Relaxed structures from a DFT study of interstitial C near the interface of SiO2 on Si(001) (model 2)

They can include metastable forms and reference structures, such as a clean host or a free molecule. Learned potentials proposed many of the starting structures, and made any amorphous part.

A periodic cell (CH12O168Si334, charge -2), relaxed in HSE06:
515
Lattice="12.1738 12.1738 0 -12.1738 12.1738 0 0.0833 -0.0539 29.9199" pbc="T T T"
H -0.075 8.161 0.076
H -0.075 20.33 0.063
Si -3.128 6.935 0.223
Si -3.125 19.109 0.225
Si -5.149 10.736 0.551
Si 7.043 10.742 0.565
Si 4.116 5.247 0.687
O -4.339 7.915 0.692
O 7.838 7.916 0.69
Si 4.105 17.424 0.683
Si -11.236 12.574 0.835
O -3.573 5.559 0.944
Si 0.929 12.575 0.852
O -3.57 17.735 0.947
Si -2.122 3.003 1.111
O 3.902 6.797 1.087
Si -1.03 7.742 1.113
Si -2.122 15.176 1.115
O 3.898 18.973 1.087
Si -1.027 19.917 1.107
Si 0.013 4.089 1.246
O -10.125 11.422 1.167
O 2.043 11.423 1.173
H -8.647 13.399 1.168
H 3.531 13.391 1.158
Si -7.258 13.924 1.247
Si 4.917 13.922 1.244
Si 0.012 16.265 1.236
Si -1.264 11.632 1.297
Si 10.917 11.634 1.282
O 2.99 9.093 1.9
O 2.99 21.271 1.903
Si -4.861 8.838 1.962
Si 7.319 8.837 1.964
Si -6.019 12.217 2.229
Si 6.155 12.218 2.232
Si 1.134 2.33 2.309
Si -3.438 4.587 2.255
Si 1.129 14.509 2.313
Si -3.435 16.762 2.257
Si 3.55 7.65 2.433
Si -7.425 15.928 2.384
Si 4.74 15.927 2.378
Si 3.548 19.826 2.434
Si -0.125 6.064 2.485
Si -1.179 9.64 2.492
Si -9.657 10.559 2.473
Si 2.517 10.554 2.474
Si -2.249 13.319 2.507
Si 9.924 13.315 2.496
Si -0.125 18.238 2.478
Si -1.179 21.818 2.482
Si -6.585 8.006 3.528
Si 5.593 8.006 3.528
Si 6.737 16.441 3.547
Si -3.144 9.186 3.638
Si 9.035 9.185 3.638
Si -7.816 11.494 3.627
Si 4.358 11.488 3.627
Si -5.429 16.446 3.552
Si 2.962 3.003 3.686
Si 1.799 6.674 3.714
Si -4.241 12.831 3.652
Si 7.934 12.828 3.651
Si 2.959 15.175 3.687
Si 1.795 18.848 3.712
Si -1.902 5.457 3.839
Si 0.642 10.213 3.846
Si -1.897 17.633 3.839
Si 0.638 22.389 3.841
Si -0.525 1.808 3.883
Si -0.523 13.987 3.893
Si -6.043 6.122 4.903
Si 6.139 6.128 4.908
Si -7.234 9.719 5.034
Si 4.946 9.715 5.036
Si -3.679 10.993 5.032
Si 8.493 10.99 5.033
Si -8.491 13.339 4.981
Si 3.679 13.332 4.978
Si 7.308 14.645 4.997
Si -4.858 14.653 5
Si 2.398 4.835 5.056
Si -2.534 7.351 5.058
Si 0.054 12.102 5.14
Si 2.392 17.009 5.054
Si -2.531 19.525 5.06
Si 0.048 24.275 5.136
Si -1.198 3.65 5.164
Si 1.233 8.423 5.186
Si -1.196 15.832 5.171
Si 1.223 20.598 5.179
Si 4.3 5.481 6.312
Si 4.291 17.651 6.31
Si -4.319 6.698 6.407
Si -0.667 7.887 6.442
Si -9.072 9.096 6.413
Si 3.115 9.091 6.421
Si -5.467 10.363 6.415
Si 6.709 10.358 6.424
Si -1.833 11.539 6.413
Si 10.337 11.533 6.413
Si -10.278 12.738 6.418
Si 1.9 12.734 6.426
Si -6.68 14.01 6.351
Si 5.486 13.995 6.35
Si -3.056 15.211 6.434
Si 9.113 15.199 6.424
Si -4.312 18.878 6.419
Si -0.669 20.057 6.446
Si 0.623 4.267 6.486
Si 0.624 16.444 6.495
Si -6.07 12.198 7.736
Si 6.095 12.186 7.749
Si -7.278 15.84 7.716
Si 4.877 15.822 7.707
Si 3.68 19.445 7.746
Si 1.258 2.398 7.771
Si -3.673 4.862 7.755
Si -0.023 6.084 7.816
Si 3.701 7.268 7.759
Si -4.895 8.525 7.765
Si 7.289 8.529 7.784
Si -1.227 9.729 7.788
Si -9.695 10.926 7.779
Si 2.492 10.92 7.785
Si -2.426 13.373 7.764
Si 9.739 13.364 7.763
Si 1.256 14.571 7.775
Si -3.663 17.049 7.775
Si -0.027 18.26 7.828
Si -1.235 21.899 7.79
Si -0.586 1.776 9.112
Si 3.082 3.043 9.107
Si -1.854 5.449 9.136
Si 1.844 6.714 9.116
Si -6.709 7.916 9.127
Si -3.066 9.115 9.113
Si 9.118 9.113 9.143
Si 0.63 10.342 9.123
Si -7.877 11.588 9.104
Si 4.296 11.575 9.139
Si -4.245 12.769 9.106
Si 7.923 12.756 9.114
Si -0.582 13.956 9.121
Si 3.071 15.211 9.118
Si -5.475 16.427 9.131
Si 6.684 16.407 9.104
Si 1.838 18.889 9.125
Si 0.615 22.512 9.123
Si 5.486 7.912 9.158
Si -1.845 17.629 9.17
Si 2.464 4.877 10.448
Si 6.09 18.249 10.444
Si -1.225 3.595 10.45
Si 6.136 6.095 10.503
Si -2.453 7.298 10.46
Si 1.234 8.531 10.496
Si -7.291 9.778 10.46
Si 4.886 9.759 10.504
Si -3.64 10.95 10.464
Si 8.533 10.947 10.494
Si 0.028 12.146 10.517
Si 12.185 12.143 10.519
Si -8.488 13.391 10.484
Si 3.661 13.383 10.507
Si -4.872 14.573 10.468
Si 7.285 14.562 10.46
Si -1.223 15.767 10.478
Si 2.443 17.046 10.457
Si -2.432 19.485 10.509
Si 1.228 20.715 10.504
Si 0.615 4.25 11.759
Si 4.293 5.484 11.818
Si -4.279 6.707 11.802
Si -0.637 7.925 11.812
Si -9.115 9.215 11.824
Si -5.472 10.388 11.809
Si -1.812 11.496 11.847
Si -10.306 12.758 11.85
Si -3.044 15.112 11.828
Si 9.119 15.134 11.797
Si 0.61 16.424 11.794
Si 4.278 17.65 11.807
Si 3.048 9.19 11.861
Si 6.719 10.365 11.858
Si 10.349 11.521 11.892
Si 1.85 12.773 11.902
Si -6.669 13.964 11.867
Si 5.484 13.974 11.87
Si -4.216 18.87 11.9
Si -0.614 20.114 11.869
Si 1.251 2.452 13.117
Si -3.669 4.821 13.061
Si -0.033 6.068 13.087
Si 3.712 7.344 13.135
Si -4.813 8.591 13.125
Si -0.023 18.245 13.14
Si 3.717 19.543 13.082
Si 7.393 8.594 13.232
Si -2.481 13.271 13.207
Si 9.677 13.333 13.234
Si 1.222 14.642 13.19
Si -7.241 15.837 13.17
Si 4.885 15.829 13.189
Si -3.589 16.963 13.155
Si -1.234 9.688 13.263
Si 2.403 10.94 13.331
Si -9.72 10.974 13.308
Si -6.088 12.139 13.267
Si 6.033 12.131 13.261
Si -1.184 21.911 13.325
Si 1.811 6.744 14.346
Si 1.846 18.964 14.324
Si -0.582 1.819 14.431
Si -1.882 5.427 14.409
Si -6.634 8.006 14.436
Si 3.089 3.05 14.469
Si 5.553 7.956 14.51
Si -0.635 13.978 14.455
Si 3.059 15.258 14.55
Si -5.391 16.398 14.541
Si 6.743 16.468 14.505
Si -1.794 17.54 14.547
Si -3.097 9.19 14.624
Si -4.251 12.582 14.65
Si 7.817 12.752 14.649
Si 9.171 9.159 14.733
Si 0.542 10.309 14.695
Si -7.887 11.522 14.706
Si 4.249 11.499 14.713
Si 0.625 22.572 14.724
Si 2.754 17.32 15.647
Si 2.547 4.992 15.655
Si -5.714 6.282 15.73
Si -1.215 3.619 15.753
Si -2.712 7.161 15.754
Si -4.788 14.535 15.848
Si -5.76 18.364 15.795
Si 1.167 8.357 15.928
Si -0.009 12.266 15.931
Si 3.623 13.425 15.937
Si -8.525 13.464 15.92
Si 7.298 14.691 15.936
Si -1.156 15.715 15.939
Si -2.683 19.253 15.885
Si 1.219 20.59 15.894
Si -0.03 0.176 15.993
Si -7.295 9.606 16.061
Si 4.865 9.584 16.087
Si 8.48 11.008 16.15
Si -3.522 10.908 16.22
O -4.211 6.681 16.363
O -4.248 18.821 16.41
Si 0.6 4.523 16.914
Si 4.435 18.379 16.909
Si 4.245 6.046 16.972
Si -0.684 7.329 17.067
C 0.236 15.69 17.072
Si -0.543 19.553 17.127
Si 3.218 8.227 17.237
Si 10.095 12.475 17.225
Si -6.641 14.147 17.166
Si 5.379 14.223 17.245
Si -2.91 14.827 17.214
Si 9.322 14.81 17.169
Si 3.253 20.458 17.209
Si 1.825 12.813 17.295
Si -10.393 13.135 17.31
Si 1.302 17.031 17.442
Si -5.409 9.952 17.46
Si 6.721 10.031 17.539
O -0.064 5.89 17.554
Si -1.579 12.904 17.607
O 0.359 18.351 17.76
H 2.205 11.52 17.947
O -6.888 15.511 18.021
O 4.719 15.436 18.107
H -10.033 12.02 18.22
O -6.245 13.017 18.249
Si 0.286 14.326 18.212
O 5.963 13.142 18.311
O -0.859 20.511 18.396
Si 1.456 3.055 18.477
O -0.892 8.121 18.46
O -3.025 3.404 18.638
Si 4.272 4.427 18.647
Si 4.025 16.835 18.56
O -3.157 15.646 18.652
O 2.395 16.77 18.68
O 2.997 8.493 18.85
O 3.007 20.701 18.83
O 2.881 3.664 19.005
Si -6.16 11.581 18.967
Si 6.003 11.698 19.02
O -2.287 10.209 19.18
Si -4.944 8.401 19.3
Si 7.288 8.45 19.33
O 9.818 10.249 19.27
O -3.335 20.064 19.332
O -3.377 7.888 19.398
Si 10.474 11.717 19.402
O -5.923 7.093 19.489
O 6.264 7.184 19.514
Si -1.967 8.677 19.506
Si -1.662 11.657 19.526
Si -1.949 20.891 19.493
O -7.642 11.328 19.608
O 4.538 11.422 19.657
O 0.477 2.986 19.771
O 0.503 14.873 19.769
O -0.127 23.889 19.849
O 4.903 4.964 20.038
O 4.689 17.173 20.007
O -0.127 11.521 20.085
O -5.119 11.701 20.21
O 7.08 11.763 20.237
Si -3.292 15.397 20.242
Si 8.912 15.435 20.234
Si 2.915 20.516 20.434
Si 2.929 8.323 20.456
H -5.187 9.211 20.517
O -4.283 14.155 20.509
O 7.89 14.221 20.507
Si 5.383 6.384 20.63
H 7.125 9.259 20.559
O 9.662 12.365 20.648
Si 5.314 18.535 20.604
O -9.848 12.228 20.783
O -2.561 12.204 20.769
O 1.432 7.912 20.908
O -1.219 8.639 20.934
Si -8.537 11.267 20.936
O 2.326 12.224 20.852
O -1.866 15.058 20.918
O 1.423 20.067 20.872
O -1.212 20.801 20.916
O -1.85 2.966 20.956
O -3.942 4.535 20.975
O 4.058 7.266 20.971
Si 3.639 11.279 20.982
Si -4.098 12.637 21.026
Si 8.122 12.709 21.013
O -3.928 16.673 21.025
O 4.068 19.507 20.98
Si -0.267 2.802 21.178
O 3.228 9.736 21.157
O -9.02 9.755 21.166
Si -11.423 12.142 21.153
Si -0.282 14.872 21.162
Si 0.769 12.103 21.299
O 0.176 1.356 21.738
Si 0.011 7.919 21.683
Si 0.018 20.074 21.665
O -0.454 6.38 21.804
O -0.468 18.548 21.798
O 0.12 13.467 21.869
O 6.212 18.096 21.895
O -5.883 18.171 21.928
O -7.649 11.689 22.214
O 0.142 16.027 22.2
O 0.148 3.874 22.297
O 4.529 11.661 22.272
Si 7.292 16.948 22.284
Si -4.857 16.967 22.32
O 0.624 23.212 22.299
O 0.791 11.046 22.5
H -4.374 12.525 22.462
H 7.934 12.565 22.459
O 6.576 15.556 22.739
O -5.618 15.598 22.762
Si -0.176 17.427 22.902
Si -0.186 5.298 22.951
O 0.115 8.64 23.142
O 0.121 20.824 23.111
Si 0.042 22.385 23.532
O -3.991 5.219 23.575
Si 0.086 10.183 23.633
O -3.969 17.391 23.618
Si -7.577 12.157 23.747
O -7.21 13.722 23.735
O 1.116 17.92 23.721
O 1.098 5.801 23.77
O 10.699 10.724 23.798
Si 4.579 12.15 23.797
O 4.949 13.716 23.759
O -1.429 10.723 23.85
O -1.417 5.291 23.981
O -1.385 17.412 23.963
Si -6.087 14.808 24.091
Si 6.085 14.798 24.083
O -9.02 11.899 24.43
O 3.138 11.879 24.481
Si -2.801 4.792 24.595
O -6.453 11.374 24.591
Si -2.764 16.945 24.61
O -2.67 3.181 24.732
O 5.708 11.387 24.652
O -3.963 10.597 24.788
O 8.196 10.609 24.797
O -2.653 15.334 24.751
O 0.964 22.65 24.845
O -4.873 14.037 24.853
O 7.298 14.032 24.852
O 3.198 5.22 25.041
O 5.572 6.343 24.977
O -5.867 8.862 24.966
O 6.298 8.865 24.984
O 0.977 10.38 24.982
Si -2.451 11.076 25.048
Si 9.713 11.087 25.025
O 5.439 15.909 25.049
O 3.2 17.399 25.035
O 5.579 18.518 24.962
O -6.745 15.898 25.075
Si 1.617 5.408 25.226
O -2.548 12.692 25.236
O 9.631 12.706 25.205
Si 1.614 17.565 25.194
Si -5.454 10.374 25.344
Si 6.714 10.374 25.375
Si 8.809 14.085 25.441
Si 4.709 5.083 25.507
Si -9.802 10.969 25.481
Si -3.367 14.074 25.455
Si 4.712 17.26 25.492
Si 2.391 10.939 25.553
O 0.953 16.142 25.641
O 0.944 3.986 25.657
Si -6.155 7.586 25.89
Si 6.033 7.58 25.904
O -8.885 9.703 25.895
O 3.347 9.698 25.952
O -3.012 5.466 26.059
O -2.959 17.622 26.078
O 1.264 6.624 26.236
O 10.302 10.199 26.238
O 1.234 18.789 26.192
O -1.886 10.181 26.27
O -9.287 14.617 26.564
O 2.904 14.617 26.553
O -4.833 7.23 26.745
O -4.793 19.394 26.715
Si 1.362 2.91 26.799
Si 1.376 15.074 26.788
O 0.431 1.562 26.861
O -7.35 7.893 26.931
O 2.144 11.738 26.932
O -10.056 11.755 26.866
O 0.452 13.721 26.856
O 4.865 7.878 26.981
O -5.532 10.543 26.973
O 6.66 10.525 27.005
O -3.413 14.373 27.04
O 8.778 14.38 27.027
O 4.714 5.129 27.123
O 4.72 17.303 27.109
H -8.567 14.81 27.17
H 3.619 14.798 27.169
Si -3.923 6.011 27.28
Si -8.466 8.987 27.29
Si 3.747 8.97 27.345
Si -3.898 18.177 27.275
O -0.154 8.508 27.538
O -0.174 20.676 27.503
Si 1.086 7.431 27.627
Si -1.052 9.875 27.605
Si 1.065 19.596 27.585
Si -1.058 22.051 27.582
Si -11.281 12.399 27.686
Si 0.898 12.396 27.709
O -4.883 16.971 27.75
O 7.286 16.965 27.761
O -0.179 11.21 27.885
O 2.402 20.456 27.926
O -0.174 23.377 27.873
O 2.43 8.278 27.971
O -6.753 15.072 28.098
O 5.41 15.068 28.095
O 1.165 3.688 28.184
O 1.173 15.854 28.171
Si -6.413 16.662 28.155
Si 5.753 16.66 28.151
O -7.766 10.031 28.325
O -6.697 12.449 28.292
O 5.489 12.442 28.299
O 4.44 10.012 28.384
Si 5.841 10.848 28.393
Si -6.355 10.852 28.362
O -3.055 6.573 28.533
O -2.884 12.321 28.539
O 9.289 12.329 28.53
Si 8.87 13.89 28.547
O -3.048 18.744 28.537
Si -3.309 13.881 28.558
O 0.895 18.442 28.726
O 0.907 6.274 28.763
O -2.168 9.782 28.799
O -2.177 21.963 28.772
Si -6.327 13.829 29.06
Si 5.85 13.829 29.057
O -10.895 12.892 29.182
O 1.261 12.907 29.202
Si 1.305 4.788 29.335
O -4.735 13.966 29.305
O 7.443 13.981 29.29
Si 1.297 16.963 29.315
O -2.322 2.654 29.421
O -2.327 14.822 29.427
Si -2.782 11.087 29.621
Si 9.399 11.092 29.608
O -6.693 17.284 29.609
O 5.467 17.284 29.603
O 2.868 4.741 29.804
O 2.855 16.927 29.797
